With N12, we obtain for FePtNi2Si5 (Imm2) (remark: doubtful) a highest spin magnetic moment among all atomic sites of 0.169 μ_B.

Calculations on VZrS2Se2 (P-3m1) (at 1 GPa) with HSE06 yield a highest spin magnetic moment among all atomic sites of 1.368 μ_B.